Crystal; Symmetry; System; Functional; Result
SrBi₂O₄; C2/m, no. 12; F_O center; the study of a defect in HSE06 (with r2SCAN+rVV10's lattice and size correction); "HSE06 defect acceptor level above the VBM 3.18 eV; HSE06 energy separation between the deepest defect level and the nearest band edge 0.60 eV; ionisation energy of the F donor (E_CBM − ED) from HSE06 0.60 eV"
BiIn7Sb24S48; Cm; -; HSE06+D3; net spin moment 0.00 μB/atom
thallium indium disulfide-III; P6₃/mmc, no. 194; -; the study of doping limits (r2SCAN, against HSE06's band edges); "EC − EF at the n-type doping limit -0.34 eV; E_pin(p-type) − E_VBM -0.16 eV"
Lu₁₆NbV₁₅O₆₄; I-4m2, no. 119; -; r²SCAN; net spin moment 0.00 μB/atom
Ti6Re5Ir; Immm; -; r²SCAN; "shear modulus μ 102 GPa; E 268 GPa"
Mg₂Al₂S₅; P-3m1, no. 164; -; optB86b-vdW; net spin moment 0.00 μB/atom
chalcopyrite MgSnAs₂; -; -; r²SCAN; theoretical Eg^dir 0.98 eV
(01-12) MgZr(BO₃)₂ surface; R-3, no. 148; slab: large; the study of adsorption in HSE06 (starting from r2SCAN's structures); ΔE_ads(OH) at the HSE06 level 2.26 eV
ordered CdTe₀.₅Se₀.₅; I-42d, no. 122; -; a fit to the RPA's screening (on r2SCAN's bands); inverse screening length 1.15 Å⁻¹
K₄Na₂Si₆O₁₅; C2/c, no. 15; -; HSE; theoretical Eg^dir 6.00 eV
LiCu2O2; Pnma; -; r2SCAN, with faces that a learned potential relaxed and DFT didn't; formation energy of a 5 nm nanoparticle from MLIP-relaxed slabs (no DFT relaxation) -1.039 eV atom⁻¹
MnPdF₆; R-3, no. 148; -; r2SCAN+rVV10; net spin moment 0.12 μB/atom